Calculated properties

According to r2SCAN meta-GGA, a Si-for-P substitution (SiP) (site 5 of 5) in Al₃As₃Ga₅P₅ [Pm, No. 6] (1 in 10) has a substitution energy E_sub of 1.5 eV. At the DFT (PBEsol) level, a Ti-for-Ca substitution (TiCa) in brownmillerite-type Al₂Ca₂O₅ (1 in 8) shows a substitution energy E_sub of 3.1 eV.